We ran HSE on Zn_In–F_i in bixbyite In2O3 (charge -1, spin 1/2, on the In site with 6 O at a mean 2.18 Å, about C1 symmetry, nucleus: In with 6 O at 2.15 to 2.24 Å, 4.51 Å from the atom with the most spin) (remark: the isotropic part lacks core polarization) and found that its Fermi contact hyperfine parameter a of ¹¹⁵In is -21.8 MHz and its anisotropic ¹¹⁵In hyperfine interaction constant b (A∥ = a + 2b) is 1.44 MHz.
When the W_Ga defect in InGaZnO4 in P2/m (Ga and Zn ordered in rows, charge +1, spin 1, about Cs symmetry, nucleus: In with 6 O at 2.14 to 2.23 Å, 3.69 Å from the atom with the most spin, mean of 2 alike) is calculated with PBEsol on HSE06 geometries (remark: the isotropic part lacks core polarization), the Fermi contact hyperfine parameter a of ¹¹⁵In is 139 MHz and the anisotropic ¹¹⁵In hyperfine interaction constant b (A∥ = a + 2b) is 1.55 MHz.